First-principles data

Formula & Symmetry & System & Method & Result \\
\hline
tritin tetroxide (Sn$_3$O$_4$) & P2$_1$/c & +1.2% biaxial strain in the (100) plane & rVV10 & strain energy per atom 2.055 meV atom⁻¹; avg. in-plane stress (+ = tension) 1.570 GPa \\
zinc blende indium antimonide & F-43m & +1.2% uniaxial strain along [001] & PET-OMat-S (machine-learned potential) & strain energy per atom 0.479 meV atom⁻¹; σ (uniaxial, tension positive) 0.323 GPa \\
RbMoSeO6 & P312 & +3% uniaxial strain along [11-20] & PET-OMat-S (machine-learned potential) & strain energy per atom 3.486 meV atom⁻¹; σ (uniaxial, tension positive) 2.499 GPa \\
CaCdS$_4$Zn$_2$ & Amm2 & -0.75% uniaxial strain along [100] & PET-MAD-S 1.6 (machine-learned potential) & strain energy per atom 0.255 meV atom⁻¹; σ (uniaxial, tension positive) -0.467 GPa \\
Al$_3$As$_6$Ga$_4$P & R3m & -1.5% uniaxial strain along [0001] & SevenNet-0 (machine-learned potential) & strain energy per atom 1.517 meV atom⁻¹; σ (uniaxial, tension positive) -1.391 GPa \\
InBPSb & R3m & -1.5% uniaxial strain along [0001] & r2SCAN meta-GGA & strain energy per atom 2.826 meV atom⁻¹; σ (uniaxial, tension positive) -2.701 GPa \\
ZrSi2C3 & Imm2 & +1.5% uniaxial strain along [010] & AM05 & strain energy per atom 1.489 meV atom⁻¹; σ (uniaxial, tension positive) 2.716 GPa \\
B-type yttria & - & +1.12% shear strain between [100] and [010] & PET-OMat-S (machine-learned potential) & strain energy per atom 0.491 meV atom⁻¹; shear stress 1.017 GPa \\
ScHfZr3 & Cm & +2.4% biaxial strain in the (001) plane & PET-OMat-S (machine-learned potential) & strain energy per atom 9.277 meV atom⁻¹; avg. in-plane stress (+ = tension) 2.623 GPa \\
β-barium hexafluorozirconate & - & +3% biaxial strain in the (001) plane, other dimensions held & DFT (PBEsol) & strain energy per atom 14.85 meV atom⁻¹; avg. in-plane stress (+ = tension) 4.954 GPa \\
In4PSb3 & R3m & -3% biaxial strain in the (0001) plane & PET-OMAD-S (machine-learned potential) & strain energy per atom 16.09 meV atom⁻¹; avg. in-plane stress (+ = tension) -2.749 GPa \\
Se$_3$Sn$_4$Te & R-3m & -0.75% biaxial strain in the (0001) plane & HISS & strain energy per atom 0.782 meV atom⁻¹; avg. in-plane stress (+ = tension) -0.526 GPa \\